Simulation summary

| crystal | space group | functional | result |
|---|---|---|---|
| O₄SZn | I4̄ | DFT (r2SCAN) | orientationally averaged coefficient of linear thermal expansion α_L at 300 K from fully quasiharmonic r²SCAN calculations 8.3 ×10⁻⁶ K⁻¹; proportion of the positive part of the thermal expansion coefficient α at 300 K cancelled by phonons with Grüneisen parameter γ < 0, from the r2SCAN functional 19 %; r²SCAN coefficient of thermal expansion along the direction of lowest expansion at 300 K -22.3 ×10⁻⁶ K⁻¹; maximum coefficient of linear thermal expansion in any direction at 300 K (r2SCAN) 23.8 ×10⁻⁶ K⁻¹ |
| HgPt3O6 | Cmmm | DFT (r2SCAN) | orientationally averaged coefficient of linear thermal expansion α_L at 300 K from fully quasiharmonic r²SCAN calculations 5.1 ×10⁻⁶ K⁻¹; proportion of the positive part of the thermal expansion coefficient α at 300 K cancelled by phonons with Grüneisen parameter γ < 0, from the r2SCAN functional 0.00 % |
| chalcopyrite As₂CdSi | - | r2SCAN+rVV10 | orientationally averaged coefficient of linear thermal expansion α_L at 300 K from fully quasiharmonic r²SCAN calculations 5.4 ×10⁻⁶ K⁻¹; proportion of the positive part of the thermal expansion coefficient α at 300 K cancelled by phonons with Grüneisen parameter γ < 0, from the r2SCAN functional 17 %; r²SCAN coefficient of thermal expansion along the direction of lowest expansion at 300 K -0.1 ×10⁻⁶ K⁻¹; maximum coefficient of linear thermal expansion in any direction at 300 K (r2SCAN) 8.0 ×10⁻⁶ K⁻¹ |